DFT results

wurtzite GaN with Gd on 16.7% of the cation sites, (0001) film at -2% biaxial strain, one quasi-random Ga40Gd8N48 cell, single domain by r²SCAN+rVV10 (remark: this method missed its lab check) → piezoelectric constant d33,f of a clamped film (along its normal) 2.38 pm/V
polar Pca2₁ phase of ZrO2 with 6.25 cat.% Al and compensating vacancies on 1.56% of O sites, coherently strained (111) film, +1% biaxial, disorder represented by one Zr30Al2O63 quasirandom cell, single ferroelectric domain, 1-axis long, 3-axis parallel to the fluorite-referenced polarization by r2SCAN (remark: not checked against measurements) → piezoelectric constant d33,f of a clamped film (along its normal) -0.41 pm/V
polar orthorhombic (Pca21) HfO2 with uncompensated vacancies on 3.12% of the O sites, (001) film at 0% biaxial strain, Hf32O62 cell, single domain, axis 1 the long one and 3 along the polarization as counted from fluorite by r²SCAN+rVV10 (remark: not checked against measurements) → piezoelectric constant d33,f of a clamped film (along its normal) -4.40 pm/V
polar orthorhombic (Pca21) HfO2 with Gd on 12.5% of the cation sites and compensating vacancies on 3.12% of the O sites, (001) film at 0% biaxial strain, one quasi-random Hf28Gd4O62 cell, single domain, axis 1 the long one and 3 along the polarization as counted from fluorite by LDA (remark: not checked against measurements) → piezoelectric constant d33,f of a clamped film (along its normal) -2.30 pm/V
polar Pca2₁ phase of ZrO2 with 3.12 cat.% Zn and compensating vacancies on 1.56% of O sites, coherently strained (111) film, +2% biaxial, disorder represented by one Zr31ZnO63 quasirandom cell, single ferroelectric domain, 1-axis long, 3-axis parallel to the fluorite-referenced polarization by r2SCAN (remark: not checked against measurements) → piezoelectric constant d33,f of a clamped film (along its normal) 0.41 pm/V
wurtzite GaN alloyed with Lu at 33.3% of the cation sites, (0001) growth plane, +3% biaxial strain, one quasi-random Ga32Lu16N48 simulation cell, free of domain walls by r2SCAN (remark: the same calculation in r2SCAN+rVV10 missed its lab check) → piezoelectric constant d33,f of a clamped film (along its normal) 13.00 pm/V
wurtzite Al0.67Sc0.33N alloyed with La at 8.33% of the cation sites, (0001) growth plane, -3% biaxial strain, one quasi-random Al28Sc16La4N48 simulation cell, free of domain walls by PBEsol (remark: the same calculation in r2SCAN+rVV10 missed its lab check) → piezoelectric constant d33,f of a clamped film (along its normal) 7.67 pm/V
Si-substituted Pca2₁ Hf0.5Zr0.5O2, 6.25% of cation sites, coherently strained (111) film, 0% biaxial, disorder represented by one Hf15Zr15Si2O64 quasirandom cell, single ferroelectric domain, 1-axis long, 3-axis parallel to the fluorite-referenced polarization by LDA (remark: not checked against measurements) → piezoelectric constant d33,f of a clamped film (along its normal) -1.89 pm/V
polar Pca2₁ phase of HfO2 with 3.12 cat.% Mg and compensating vacancies on 1.56% of O sites, coherently strained (001) film, -1% biaxial, disorder represented by one Hf31MgO63 quasirandom cell, single ferroelectric domain, 1-axis long, 3-axis parallel to the fluorite-referenced polarization by r2SCAN (remark: not checked against measurements) → piezoelectric constant d33,f of a clamped film (along its normal) -1.95 pm/V
wurtzite GaN alloyed with Y at 8.33% of the cation sites, (0001) growth plane, +3% biaxial strain, one quasi-random Ga44Y4N48 simulation cell, free of domain walls by PBEsol (remark: the same calculation in r2SCAN+rVV10 missed its lab check) → piezoelectric constant d33,f of a clamped film (along its normal) 5.69 pm/V
polar orthorhombic (Pca21) HfO2 with Al on 6.25% of the cation sites and compensating vacancies on 1.56% of the O sites, (111) film at -2% biaxial strain, one quasi-random Hf30Al2O63 cell, single domain, axis 1 the long one and 3 along the polarization as counted from fluorite by PBEsol (remark: not checked against measurements; the polar phase is strongly distorted) → piezoelectric constant d33,f of a clamped film (along its normal) -3.16 pm/V
polar Pca2₁ phase of Hf0.5Zr0.5O2 with 6.25 cat.% La and compensating vacancies on 1.56% of O sites, coherently strained (001) film, 0% biaxial, disorder represented by one Hf15Zr15La2O63 quasirandom cell, single ferroelectric domain, 1-axis long, 3-axis parallel to the fluorite-referenced polarization by PBEsol (remark: not checked against measurements) → piezoelectric constant d33,f of a clamped film (along its normal) -4.26 pm/V
polar orthorhombic (Pca21) Hf0.5Zr0.5O2 with Ce on 12.5% of the cation sites, (001) film at 0% biaxial strain, one quasi-random Hf14Zr14Ce4O64 cell, single domain, axis 1 the long one and 3 along the polarization as counted from fluorite by r²SCAN+rVV10 (remark: not checked against measurements) → piezoelectric constant d33,f of a clamped film (along its normal) -4.39 pm/V
wurtzite AlN alloyed with Sc at 8.33% of the cation sites, (0001) growth plane, -1% biaxial strain, one quasi-random Al44Sc4N48 simulation cell, free of domain walls by r²SCAN+rVV10 (remark: not checked against measurements) → piezoelectric constant d33,f of a clamped film (along its normal) 4.25 pm/V
polar Pca2₁ phase of ZrO2 with 6.25 cat.% La and compensating vacancies on 1.56% of O sites, coherently strained (001) film, 0% biaxial, disorder represented by one Zr30La2O63 quasirandom cell, single ferroelectric domain, 1-axis long, 3-axis parallel to the fluorite-referenced polarization by LDA (remark: not checked against measurements) → piezoelectric constant d33,f of a clamped film (along its normal) -5.29 pm/V
polar Pca2₁ phase of Hf0.5Zr0.5O2 with 6.25 cat.% Y and compensating vacancies on 1.56% of O sites, coherently strained (001) film, -1% biaxial, disorder represented by one Hf15Zr15Y2O63 quasirandom cell, single ferroelectric domain, 1-axis long, 3-axis parallel to the fluorite-referenced polarization by r2SCAN (remark: not checked against measurements) → piezoelectric constant d33,f of a clamped film (along its normal) -2.45 pm/V
wurtzite AlN with Ca on 8.33% of the cation sites and Si on 8.33% of the cation sites, (0001) film at +3% biaxial strain, one quasi-random Al40Ca4Si4N48 cell, single domain by PBEsol (remark: the same calculation in r2SCAN+rVV10 missed its lab check) → piezoelectric constant d33,f of a clamped film (along its normal) 9.51 pm/V
polar Pca2₁ phase of Hf0.5Zr0.5O2 with 3.12 cat.% Mg and compensating vacancies on 1.56% of O sites, coherently strained (111) film, -3% biaxial, disorder represented by one Zr16Hf15MgO63 quasirandom cell, single ferroelectric domain, 1-axis long, 3-axis parallel to the fluorite-referenced polarization by PBEsol (remark: not checked against measurements) → piezoelectric constant d33,f of a clamped film (along its normal) -4.40 pm/V
polar Pca2₁ phase of ZrO2 with 3.12 cat.% Ba and compensating vacancies on 1.56% of O sites, coherently strained (001) film, 0% biaxial, disorder represented by one Zr31BaO63 quasirandom cell, single ferroelectric domain, 1-axis long, 3-axis parallel to the fluorite-referenced polarization by PBEsol (remark: not checked against measurements) → piezoelectric constant d33,f of a clamped film (along its normal) -4.48 pm/V
polar orthorhombic (Pca21) HfO2 with Ba on 3.12% of the cation sites and compensating vacancies on 1.56% of the O sites, (111) film at +1% biaxial strain, one quasi-random Hf31BaO63 cell, single domain, axis 1 the long one and 3 along the polarization as counted from fluorite by r²SCAN+rVV10 (remark: not checked against measurements) → piezoelectric constant d33,f of a clamped film (along its normal) -1.93 pm/V
polar Pca2₁ phase of HfO2 with 9.38 cat.% Sr and compensating vacancies on 4.69% of O sites, zero stress, single Hf29Sr3O61 SQS, single domain, axis 1 ∥ long axis, axis 3 ∥ P (fluorite reference) by r²SCAN+rVV10 (remark: not checked against measurements; the polar phase is strongly distorted; functionals disagree widely) → piezoelectric constant d33,f of a clamped film (along c) -1.88 pm/V
wurtzite AlN with B on 8.33% of the cation sites, (0001) film at +1% biaxial strain, one quasi-random Al44B4N48 cell, single domain by r²SCAN+rVV10 (remark: this method missed its lab check) → piezoelectric constant d33,f of a clamped film (along its normal) 4.42 pm/V
polar orthorhombic (Pca21) HfO2 with Si on 6.25% of the cation sites, (111) film at -1% biaxial strain, one quasi-random Hf30Si2O64 cell, single domain, axis 1 the long one and 3 along the polarization as counted from fluorite by r²SCAN+rVV10 (remark: not checked against measurements) → piezoelectric constant d33,f of a clamped film (along its normal) -2.92 pm/V
polar Pca2₁ phase of HfO2 with 6.25 cat.% Y and compensating vacancies on 1.56% of O sites, coherently strained (001) film, -2% biaxial, disorder represented by one Hf30Y2O63 quasirandom cell, single ferroelectric domain, 1-axis long, 3-axis parallel to the fluorite-referenced polarization by PBEsol (remark: not checked against measurements) → piezoelectric constant d33,f of a clamped film (along its normal) -1.85 pm/V